When Ni4AlSi3 (R3) is calculated with DFT-r2SCAN (remark: metallic, and in good metals electrons carry most of the heat), the bulk over shear modulus is 2.62, the longitudinal sound speed is 6.86 km/s, the transverse sound speed is 3.45 km/s, the mean sound speed is 3.87 km/s, the Debye temperature is 514 K and the minimum lattice thermal conductivity is 1.5 W/(m K).
We ran r²SCAN+rVV10 on MnSe (P4/nmm) and found that its bulk over shear modulus is 1.59, its longitudinal sound speed is 3.04 km/s, its transverse sound speed is 1.78 km/s, its mean sound speed is 1.97 km/s, its Debye temperature is 206 K and its minimum lattice thermal conductivity is 0.45 W/(m K). Experimentally, MnSe (cubic, Fm-3m) has a Debye temperature of 360 K.
When LaZrSbO6 (P312) is calculated with DFT-r2SCAN, the bulk over shear modulus is 2.47, the longitudinal sound speed is 6.09 km/s, the transverse sound speed is 3.12 km/s, the mean sound speed is 3.50 km/s, the Debye temperature is 426 K and the minimum lattice thermal conductivity is 1.2 W/(m K).
We ran DFT-r2SCAN on La2Cu4Al5 (Fmmm) (remark: metallic, and in good metals electrons carry most of the heat) and found that its bulk over shear modulus is 1.97, its longitudinal sound speed is 5.02 km/s, its transverse sound speed is 2.76 km/s, its mean sound speed is 3.08 km/s, its Debye temperature is 346 K and its minimum lattice thermal conductivity is 0.84 W/(m K).
When Hf7TiO16 (P-1) is calculated with DFT-r2SCAN, the bulk over shear modulus is 2.09, the longitudinal sound speed is 5.92 km/s, the transverse sound speed is 3.20 km/s, the mean sound speed is 3.57 km/s, the Debye temperature is 473 K and the minimum lattice thermal conductivity is 1.4 W/(m K).
We ran DFT-r2SCAN on Ti6Fe7Al16 (Fm-3m) (remark: metallic, and in good metals electrons carry most of the heat) and found that its bulk over shear modulus is 1.45, its longitudinal sound speed is 7.27 km/s, its transverse sound speed is 4.36 km/s, its mean sound speed is 4.82 km/s, its Debye temperature is 590 K and its minimum lattice thermal conductivity is 1.5 W/(m K).
We ran r²SCAN+rVV10 on NaSn2Cl5 (Pnnm) and found that its bulk over shear modulus is 1.73, its longitudinal sound speed is 3.03 km/s, its transverse sound speed is 1.73 km/s, its mean sound speed is 1.92 km/s, its Debye temperature is 193 K and its minimum lattice thermal conductivity is 0.41 W/(m K).
When C10H24N2O2 (P21) is calculated with r²SCAN+rVV10, the bulk over shear modulus is 2.09, the longitudinal sound speed is 4.21 km/s, the transverse sound speed is 2.27 km/s, the mean sound speed is 2.54 km/s, the Debye temperature is 389 K and the minimum lattice thermal conductivity is 1.3 W/(m K).
We ran DFT-r2SCAN on Ba2HfTiN4 (P4mm) and found that its bulk over shear modulus is 2.39, its longitudinal sound speed is 5.03 km/s, its transverse sound speed is 2.61 km/s, its mean sound speed is 2.92 km/s, its Debye temperature is 339 K and its minimum lattice thermal conductivity is 0.87 W/(m K).
When Ga3PTe3 (Cm) is calculated with r²SCAN+rVV10, the bulk over shear modulus is 1.61, the longitudinal sound speed is 3.97 km/s, the transverse sound speed is 2.31 km/s, the mean sound speed is 2.57 km/s, the Debye temperature is 254 K and the minimum lattice thermal conductivity is 0.53 W/(m K).
We ran r²SCAN+U on CaCr(CO3)2 (P-1) and found that its bulk over shear modulus is 2.37, its longitudinal sound speed is 6.48 km/s, its transverse sound speed is 3.37 km/s, its mean sound speed is 3.77 km/s, its Debye temperature is 501 K and its minimum lattice thermal conductivity is 1.5 W/(m K).
When AgZn4Ga3 (C2/m) is calculated with DFT-r2SCAN (remark: metallic, and in good metals electrons carry most of the heat), the bulk over shear modulus is 4.92, the longitudinal sound speed is 3.46 km/s, the transverse sound speed is 1.39 km/s, the mean sound speed is 1.57 km/s, the Debye temperature is 185 K and the minimum lattice thermal conductivity is 0.54 W/(m K).